First-principles data

| Crystal | Space group | Functional | Net magnetic moment [μB per atom] |
|---|---|---|---|
| monoclinic Hf2CN4 | No. 12 | r2SCAN+rVV10 | 0.00 |
| orthorhombic KIF6 | No. 63 | GGA-PBE | 0.00 |